compound, space group, theory, shear modulus (Hill average) [GPa], Young's modulus (Hill average) [GPa], elastic constant C11 [GPa], elastic constant C12 [GPa], elastic constant C13 [GPa], elastic constant C33 [GPa]
tetragonal CdCu₂SiSe₄, "I-4, tetragonal", PET-OMAD-S (machine-learned potential), 24.13, 64.64, 87.38, 55.13, 57.94, 86.64